First-principles data

MoReS2Se2 (space group Cm) by PBE+D3(BJ) => unit-cell parameter a 12.57 angstrom, b 3.173 angstrom, c-axis length 5.559 angstrom, density 7.638 g/cc, average nearest-neighbor distance ⟨dNN⟩ 2.428 angstrom, conventional-cell β 98.66 deg